First-principles data

| crystal | symmetry | case | theory | remark | result | measured |
|---|---|---|---|---|---|---|
| Sc2Cu2Si3 | P21/m | neutral Cu-on-Sc antisite (9-fold site), 28-atom cell, from the pure elements | DFT (r2SCAN) | - | formation enthalpy 3.36 eV | - |
| Hf2Ge | I4/mcm | (100) surface, 9.8 Å film | DFT (r2SCAN) | - | nearest-neighbor distance averaged over all atoms 2.734 Å; extent of the slab's atomic coordinates along the surface normal 8.273 Å; shortest interatomic distance 2.647 Å | - |
| tetragonal Co3Pt5 | P4/mmm | (1 1 0) surface, 9.5 Å film | DFT (r2SCAN) | - | magnetization M 1.01 Bohr magnetons per atom | - |
| Au2AgZn | R-3m | - | vdW-DF-cx | doubtful: it includes the strain energy of another functional's geometry | formation energy from the elements -0.09 eV per atom | - |
| orthorhombic SrCa2Pt | Pnma | neutral interstitial oxygen (O(i)), 32-atom cell, from the pure elements | DFT (r2SCAN) | - | formation enthalpy -5.59 eV | - |
| triclinic Ag2AlAsS4 | P1 | germanium-for-arsenic substitution (GeAs), 1 in 4 | PBEsol+D3(BJ) | doubtful: the moment doesn't fit the electron count, so bands are partly filled on this k-mesh | total spin magnetic moment of the cell 0.885 Bohr magnetons; maximum local spin moment 0.150 Bohr magnetons | - |
| orthorhombic ordered Mg0.5Hg0.5Te | Pmn21 | - | hybrid DFT (HSE06) | - | calculated widest band gap in the vicinity of the Fermi level 1.380 eV; calculated energy gap between occupied and unoccupied states 1.380 eV | - |
| monoclinic Bi2Te2Se | P21/m | (0 1 0) surface, 6.5 Å film | HSE12s | doubtful: the cell's symmetry or starting geometry may have kept it from a lower structure | calculated VBM–CBM gap 0.89 eV | Bi2Te2Se (R-3m): band gap = 0.3 eV (n-type) |
| monoclinic NaScGe2O6 | C2/c | (0 0 1) surface, 5.3 Å film | DFT (PBEsol) | - | IP 6.15 eV | - |
| tetragonal Al2MoO6 | P42/mnm | - | PET-MAD-S 1.6 (machine-learned potential) | without LO-TO splitting | highest Γ-point phonon frequency 897 cm^-1 | - |
| monoclinic AgBrCl | P21/m | two-dimensional crystal, 2 layers | DFT (LDA) | - | calculated VBM–CBM gap 0.00 eV | - |
| monoclinic SrScAgTe3 | P21/m | - | hybrid DFT (HSE06) | - | a-axis length 8.638 Å; b-axis length 4.327 Å; c lattice constant 9.893 Å; calculated density 5.793 g cm⁻³; nearest-neighbor distance averaged over all atoms 2.944 Å; conventional-cell β 104.9 deg | - |
| orthorhombic CoPS | Pmn21 | - | hybrid DFT (HSE06) | - | calculated widest band gap in the vicinity of the Fermi level 1.137 eV; calculated energy gap between occupied and unoccupied states 1.137 eV | CoPS (pyrite-type derivative, tetragonal): band gap = 0.4 eV (298 K) |
| cubic MgS2 | Pa-3 | (1 1 0) surface, 8.6 Å film | TPSS | doubtful: it includes the strain energy of another functional's geometry | surface energy 0.75 J/m2 | - |
| Hf2Co2In | - | (100) slab, about 7 Å thick (on the ordered crystal's own axes), with Ir for the outermost Co | DFT (r2SCAN) | - | calculated VBM–CBM gap 0.00 eV | - |
| MgPd14In | P4/mmm | neutral Pd vacancy (site 3 of 5), 32-atom cell | hybrid DFT (HSE06) | - | N(E) within ~0.4 eV of EF 0.787 states/eV per atom | - |
| orthorhombic RbTlAu2I4 | I222 | (0 1 0) surface, 12.8 Å film | DFT (PBEsol) | - | calculated VBM–CBM gap 2.40 eV | - |
| tetragonal LaNiGeN | P4/nmm | (1 0 0) surface, 3.8 Å film | DFT (r2SCAN) | - | surface energy 1.17 J/m2 | - |
| orthorhombic Rh4Sn5 | Fmmm | neutral antisite tin on the rhodium sublattice (SnRh) (site 3 of 3), 36-atom cell | hybrid DFT (HSE06) | - | N(E) within ~0.4 eV of EF 0.276 states/eV per atom | - |
| tetragonal AgHg2InSe4 | I-42m | neutral selenium interstitial (Se(i)), 32-atom cell, from the pure elements | DFT (LDA) | doubtful: it includes the strain energy of another functional's geometry | formation enthalpy 1.23 eV | - |
| tetragonal Tl2CdGeS4 | I-42m | (0 0 1) surface, 6.5 Å film | DFT (r2SCAN) | - | calculated minimum direct energy gap 0.351 eV | - |
| monoclinic Rb2TcBr2I4 | C2/m | (0 0 1) surface, 12.6 Å film | DFT (r2SCAN) | - | nearest-neighbor distance averaged over all atoms 2.826 Å; extent of the slab's atomic coordinates along the surface normal 9.586 Å; shortest interatomic distance 2.477 Å | - |
| orthorhombic PtGeS | Pca21 | (1 0 0) surface, 8.8 Å film | DFT (PBEsol) | - | surface energy 1.26 J/m2 | - |
| cubic HfAgCuIn | F-43m | (1 1 0) surface, 11.5 Å film | hybrid DFT (HSE06) | - | work function φ 4.52 eV | - |
| Ni4Zn | I4/m | - | DFT (LDA) | doubtful: it includes the strain energy of another functional's geometry | formation energy from the elements -0.11 eV per atom | - |
| tetragonal TiPt6Ga | P4/mmm | neutral antisite gallium on the platinum sublattice (GaPt) (next to 2 Ga, 8 Pt and 2 Ti), 32-atom cell, from the pure elements | DFT (PBEsol) | doubtful | formation enthalpy -0.34 eV | - |
| tetragonal Mg4Ag3Ga | P4/mmm | tin-for-magnesium substitution (SnMg) (8-fold site), 1 in 16 | DFT (PBEsol) | doubtful | N(E) within ~0.4 eV of EF 0.322 states/eV per atom | - |
| monoclinic Ga2Al3O8 | C2/m | nitrogen-for-oxygen substitution (NO) (site 1 of 3), 1 in 16 | DFT (LDA) | doubtful: it includes the strain energy of another functional's geometry | substitutional energy 5.36 eV | - |
| tetragonal BaRhAl6 | P4/mmm | silicon-for-aluminum substitution (SiAl) (next to 5 Al), 1 in 24 | DFT (r2SCAN) | - | a-axis length 4.362 Å; c lattice constant 8.525 Å; ⟨dNN⟩ (dopant site, 5-fold coordination) 2.650 Å; volume change per atom -0.982 % | - |
| trigonal CsKSSe | P3m1 | - | TASK | - | electron effective mass m* 0.58 m₀ | - |
| trigonal CaYCu2Ge2 | P-3m1 | neutral copper vacancy (VCu), 24-atom cell | r2SCAN+SOC | - | N(E) within ~0.4 eV of EF 0.487 states/eV per atom | - |
| rhombohedral Hg2Zn3Se3Te2 | R3m | (11-20) surface, 4.2 Å film | AM05 | doubtful: it includes the strain energy of another functional's geometry | surface energy 0.21 J/m2 | - |